| crystal | system | theory | remark | result |
|---|---|---|---|---|
| Li and Ta co-doped wurtzite GaN (12.5% and 12.5% of cation sites, respectively) | fully relaxed Ga36Li6Ta6N48 supercell, one special quasi-random structure | r2SCAN+rVV10 | not checked against measurements | static relative permittivity εr normal to c at constant strain 11.60; low-frequency dielectric constant for E ∥ c, clamped cell 22.87 |
| wurtzite-type Al0.67Sc0.33N doped with magnesium on 2.08% of the cation sites and oxygen on 2.08% of the anion sites | fully relaxed Al31Sc16MgN47O supercell, one special quasi-random structure | DFT (PBEsol) | - | static relative permittivity εr normal to c at constant strain 9.94; low-frequency dielectric constant for E ∥ c, clamped cell 14.10 |
| wurtzite Al0.75Sc0.25N:Si with 12.5% cation-site substitution and 4.17% of cation sites vacant for charge compensation | fully relaxed Al28Sc12Si6N48 supercell, one special quasi-random structure | r2SCAN meta-GGA | - | static relative permittivity εr normal to c at constant strain 9.51; low-frequency dielectric constant for E ∥ c, clamped cell 13.72 |
| wurtzite Ga0.75Sc0.25N with In on 16.7% of the cation sites | stress-free, one quasi-random Ga28Sc12In8N48 cell | r2SCAN meta-GGA | not checked against measurements | static relative permittivity εr normal to c at constant strain 10.81; low-frequency dielectric constant for E ∥ c, clamped cell 12.85 |
| Li and Hf co-doped wurtzite GaN (4.17% and 8.33% of cation sites, respectively) | fully relaxed Ga42Hf4Li2N48 supercell, one special quasi-random structure | DFT (PBEsol) | not checked against measurements | static relative permittivity εr normal to c at constant strain 10.57; low-frequency dielectric constant for E ∥ c, clamped cell 12.09 |
| wurtzite AlN with Mg on 8.33% of the cation sites and Ta on 4.17% of the cation sites | stress-free, one quasi-random Al42Mg4Ta2N48 cell | DFT (PBEsol) | - | static relative permittivity εr normal to c at constant strain 8.66; low-frequency dielectric constant for E ∥ c, clamped cell 10.51 |
| wurtzite GaN with Mg on 6.25% of the cation sites and W on 2.08% of the cation sites | stress-free, one quasi-random Ga44Mg3WN48 cell | r2SCAN+rVV10 | not checked against measurements | static relative permittivity εr normal to c at constant strain 9.94; low-frequency dielectric constant for E ∥ c, clamped cell 11.23 |
| wurtzite GaN with Si on 12.5% of the cation sites and compensating vacancies on 4.17% of the cation sites | stress-free, one quasi-random Ga40Si6N48 cell | r2SCAN meta-GGA | not checked against measurements | static relative permittivity εr normal to c at constant strain 9.59; low-frequency dielectric constant for E ∥ c, clamped cell 10.61 |
| Sc-doped wurtzite AlN with Sc on 8.33% of cation sites | (0001)-oriented film at 0% biaxial strain, single Al44Sc4N48 special quasirandom structure | r2SCAN meta-GGA | not checked against measurements | static relative permittivity εr normal to c at constant strain 8.21; low-frequency dielectric constant for E ∥ c, clamped cell 10.01 |
| wurtzite AlN:Zr with 12.5% cation-site substitution and 4.17% of cation sites vacant for charge compensation | fully relaxed Al40Zr6N48 supercell, one special quasi-random structure | DFT-LDA | - | static relative permittivity εr normal to c at constant strain 9.26; low-frequency dielectric constant for E ∥ c, clamped cell 14.13 |
| Mg-doped wurtzite BeO with Mg on 16.7% of cation sites | fully relaxed Be40Mg8O48 supercell, one special quasi-random structure | r2SCAN meta-GGA | not checked against measurements | static relative permittivity εr normal to c at constant strain 7.26; low-frequency dielectric constant for E ∥ c, clamped cell 8.54; basal-plane high-frequency permittivity ε∞,11, 3 ∥ c 2.93; optical dielectric constant along the c-axis 2.98 |
| Ca and Si co-doped wurtzite AlN (8.33% and 8.33% of cation sites, respectively) | (0001)-oriented film at 0% biaxial strain, single Al40Ca4Si4N48 special quasirandom structure | r2SCAN meta-GGA | not checked against measurements | static relative permittivity εr normal to c at constant strain 8.41; low-frequency dielectric constant for E ∥ c, clamped cell 9.96 |